{"formula": "caesium tellurate (Cs2TeO4)", "sg": "Pnma, #62", "case": "(001) facet, terminated by Cs over 2 O, from the bulk band edges", "xc": "DFT-HSE06", "E_vac − E_VBM [eV]": 6.7}
{"formula": "monoclinic sodium metathioantimonite (010) surface", "sg": "C2/c, #15", "case": "terminated by Na over Sb, from the bulk band edges", "xc": "DFT-r2SCAN", "E_vac − E_VBM [eV]": 4.5}
{"formula": "B-type aluminium metaphosphate (010) surface", "sg": "P21/c, #14", "case": "terminated by O over PO3, from the bulk band edges", "xc": "DFT-r2SCAN", "E_vac − E_VBM [eV]": 9.7}
{"formula": "SrZn2As2 (10-12) surface", "sg": "P-3m1, #164", "case": "terminated by As over Zn, from the bulk band edges", "xc": "DFT-HSE06", "E_vac − E_VBM [eV]": 4.5}
{"formula": "sodium hydrogen fluoride (NaHF2)", "sg": "Pnnm, #58", "case": "(101) facet, terminated by F over NaH, from the bulk band edges", "xc": "DFT-r2SCAN", "E_vac − E_VBM [eV]": 8.9}
{"formula": "lacunar spinel GaMo4Se8 (111) surface", "case": "terminated by Mo over 3 Se, from the bulk band edges", "xc": "DFT-r2SCAN", "E_vac − E_VBM [eV]": 3.7}
{"formula": "Bi2Sn3Te6", "sg": "R-3m", "case": "(0001) surface, ending in Te over Bi, from the bulk band edges", "xc": "DFT-HSE06", "E_vac − E_VBM [eV]": 4.7}
{"formula": "yttrium oxide fluoride (YOF)", "sg": "Pnma, #62", "case": "(201) facet, terminated by OF over O, from the bulk band edges", "xc": "DFT-HSE06", "E_vac − E_VBM [eV]": 7.6}